DFT results

Calculations on the zircon-type ZrSiO4(101)/W(110) interface with r2SCAN+rVV10 with HSE06 band edges yield an electron Schottky barrier of 2.22 eV.
With r2SCAN+rVV10 with HSE06 band edges, we obtain for the ZrO2(001) (baddeleyite type)/Cu3Au(111) interface an electron Schottky barrier of 1.43 eV.
Calculations on a PdIn/ZnS(001) stack with r2SCAN with HSE06 band edges (remark: this method failed a lab check: a barrier's change between two contacts on one III–V crystal; this method failed a lab check: a barrier's change between two nitrides or other such compounds on Si or Ge) yield an electron Schottky barrier of 1.48 eV and a hole Schottky barrier of 1.88 eV.
Calculations on a K/CdSe(0001) stack with r2SCAN with HSE06 band edges (remark: this method failed a lab check: a barrier's change between two contacts on one III–V crystal; this method failed a lab check: a barrier's change between two nitrides or other such compounds on Si or Ge) yield an electron Schottky barrier of 0.146 eV and a hole Schottky barrier of 1.27 eV.
Calculations on Cmcm ScGe2(010) on R-3m Ba3V2O8(01-12) with r2SCAN+rVV10 with HSE06 band edges (remark: this method failed a lab check: a barrier's change between two metals on one substrate) yield an electron Schottky barrier of 0.543 eV and a hole Schottky barrier of 4.80 eV.
Calculations on a Fe4N(100) contact to SrTiO3(100) with r2SCAN+rVV10 with HSE06 band edges (remark: this method failed a lab check: a barrier's change between two metals on one substrate) yield an electron Schottky barrier of 0.513 eV and a hole Schottky barrier of 2.82 eV.
With r2SCAN+rVV10 with HSE06 band edges, we obtain for a hexagonal Co(0001) contact to TlInS2(0001) (remark: this method failed a lab check: a barrier's change between two metals on one substrate) an electron Schottky barrier of 0.0128 eV and a hole Schottky barrier of 0.771 eV.
With r2SCAN with HSE06 band edges, we obtain for a Cr/CdS(0001) stack (remark: this method failed a lab check: a barrier's change between two contacts on one III–V crystal; this method failed a lab check: a barrier's change between two nitrides or other such compounds on Si or Ge) an electron Schottky barrier of -0.0394 eV and a hole Schottky barrier of 2.20 eV.
Calculations on Fm-3m Ag(111) on P42/nmc ZrO2(100), fit 4 with r2SCAN+rVV10 with HSE06 band edges (remark: this method failed a lab check: a barrier's change between two metals on one substrate) yield an electron Schottky barrier of 2.11 eV and a hole Schottky barrier of 3.58 eV.
Calculations on a Pt/GaP(110) stack with r2SCAN with HSE06 band edges (remark: this method failed a lab check: a barrier's change between two contacts on one III–V crystal; this method failed a lab check: a barrier's change between two nitrides or other such compounds on Si or Ge) yield an electron Schottky barrier of 1.42 eV and a hole Schottky barrier of 0.812 eV. Experimentally, Pt on GaP has a Schottky barrier for electrons of 1.52 eV (298 K, chemically prepared surface, capacitance intercept) and a Schottky barrier for holes of 0.84 eV ((110) face, laterally homogeneous, image-force corrected, I/V).
Calculations on a W5Si3(100) contact to SiC2N4(100) with r2SCAN+rVV10 with HSE06 band edges (remark: this method failed a lab check: a barrier's change between two metals on one substrate) yield an electron Schottky barrier of 2.22 eV and a hole Schottky barrier of 3.34 eV.
Calculations on Pm-3m LaMg(110) on I-42d ZnGeAs2(110) with r2SCAN+rVV10 with HSE06 band edges (remark: this method failed a lab check: a barrier's change between two metals on one substrate) yield an electron Schottky barrier of 0.366 eV and a hole Schottky barrier of 0.655 eV.
Calculations on an Au(110) contact to Cu2ZnSiTe4(110), coincidence cell 3 with r2SCAN+rVV10 with HSE06 band edges (remark: this method failed a lab check: a barrier's change between two metals on one substrate) yield an electron Schottky barrier of 0.540 eV and a hole Schottky barrier of 0.338 eV.
With r2SCAN+rVV10 with HSE06 band edges, we obtain for a Nb3B2(100) contact to hexagonal BN(0001) (remark: this method failed a lab check: a barrier's change between two metals on one substrate) an electron Schottky barrier of 1.82 eV and a hole Schottky barrier of 3.70 eV.
Calculations on a Pt2B(0001) contact to SrTa2O6(100) with r2SCAN+rVV10 with HSE06 band edges (remark: this method failed a lab check: a barrier's change between two metals on one substrate) yield an electron Schottky barrier of 0.550 eV and a hole Schottky barrier of 4.25 eV.
Calculations on a V(110) contact to InP(110) with r2SCAN+rVV10 with HSE06 band edges (remark: this method failed a lab check: a barrier's change between two metals on one substrate) yield an electron Schottky barrier of 0.0869 eV and a hole Schottky barrier of 1.30 eV.
Calculations on a TiAl/CdTe(001) stack with r2SCAN with HSE06 band edges (remark: this method failed a lab check: a barrier's change between two contacts on one III–V crystal; this method failed a lab check: a barrier's change between two nitrides or other such compounds on Si or Ge) yield an electron Schottky barrier of 0.460 eV and a hole Schottky barrier of 0.783 eV.
Calculations on a Ta(111) contact to rhombohedral InSe(0001) with r2SCAN+rVV10 with HSE06 band edges (remark: this method failed a lab check: a barrier's change between two metals on one substrate) yield an electron Schottky barrier of 0.684 eV and a hole Schottky barrier of 0.440 eV.
With r2SCAN+rVV10 with HSE06 band edges, we obtain for a Cu(111) contact to BaMg2As2(10-11) (remark: this method failed a lab check: a barrier's change between two metals on one substrate) an electron Schottky barrier of 0.284 eV and a hole Schottky barrier of 1.29 eV.
Calculations on a Pt(100) contact to CaTiO3(010) with r2SCAN+rVV10 with HSE06 band edges (remark: this method failed a lab check: a barrier's change between two metals on one substrate) yield an electron Schottky barrier of 1.16 eV and a hole Schottky barrier of 2.77 eV.
With r2SCAN+rVV10 with HSE06 band edges, we obtain for a HfIr3(111) contact to BeO(0001)B, coincidence cell 2 (remark: this method failed a lab check: a barrier's change between two metals on one substrate) an electron Schottky barrier of 4.79 eV and a hole Schottky barrier of 4.80 eV.
Calculations on a LaMg(110) contact to cubic ZnS(110) with r2SCAN+rVV10 with HSE06 band edges (remark: this method failed a lab check: a barrier's change between two metals on one substrate) yield an electron Schottky barrier of 0.975 eV and a hole Schottky barrier of 2.43 eV.
With r2SCAN+rVV10 with HSE06 band edges, we obtain for a VN(100) contact to Cs2TeCl6(100) (remark: this method failed a lab check: a barrier's change between two metals on one substrate) an electron Schottky barrier of 0.603 eV and a hole Schottky barrier of 2.59 eV.
With r2SCAN with HSE06 band edges, we obtain for an Al/AlP(110) stack (remark: this method failed a lab check: a barrier's change between two contacts on one III–V crystal; this method failed a lab check: a barrier's change between two nitrides or other such compounds on Si or Ge) an electron Schottky barrier of 0.687 eV and a hole Schottky barrier of 1.57 eV.
With r2SCAN+rVV10 with HSE06 band edges, we obtain for a LaPt2(110) contact to cubic CdSe(110) (remark: this method failed a lab check: a barrier's change between two metals on one substrate) an electron Schottky barrier of -0.280 eV and a hole Schottky barrier of 1.67 eV.
Calculations on P4/mmm TiAlN2(001) [rock salt (100)] on P4mm BaTiO3(100) with r2SCAN+rVV10 with HSE06 band edges (remark: this method failed a lab check: a barrier's change between two metals on one substrate) yield an electron Schottky barrier of 0.660 eV and a hole Schottky barrier of 2.62 eV.
With r2SCAN+rVV10 with HSE06 band edges, we obtain for a ScRh3(110) contact to Nd2S3(101), coincidence cell 2 (remark: this method failed a lab check: a barrier's change between two metals on one substrate; 4f levels left out) an electron Schottky barrier of 0.0663 eV and a hole Schottky barrier of 1.36 eV.
With r2SCAN+rVV10 with HSE06 band edges, we obtain for Pm-3m Ni3Ge(100) on Fm-3m K2SnCl6(100), fit 2 (remark: this method failed a lab check: a barrier's change between two metals on one substrate) an electron Schottky barrier of 0.564 eV and a hole Schottky barrier of 3.13 eV.
With r2SCAN+rVV10 with HSE06 band edges, we obtain for a Tl(0001) contact to LaSb5O12(10-11) (remark: this method failed a lab check: a barrier's change between two metals on one substrate) an electron Schottky barrier of 1.22 eV and a hole Schottky barrier of 3.49 eV.
With r2SCAN+rVV10 with HSE06 band edges, we obtain for Fd-3m PrMg2(100) on Fm-3m SnF3(100) (remark: this method failed a lab check: a barrier's change between two metals on one substrate; 4f levels left out) an electron Schottky barrier of 0.359 eV and a hole Schottky barrier of 3.61 eV.
With r2SCAN+rVV10 with HSE06 band edges, we obtain for Ta(110)/WS2 monolayer (remark: this method failed a lab check: a barrier's change between two contacts, against spectra) an electron Schottky barrier of 0.828 eV and a hole Schottky barrier of 1.24 eV.
Calculations on a Nb3Ge(111) contact to SrAgP(0001) with r2SCAN+rVV10 with HSE06 band edges (remark: this method failed a lab check: a barrier's change between two metals on one substrate) yield an electron Schottky barrier of 0.900 eV and a hole Schottky barrier of 0.0432 eV.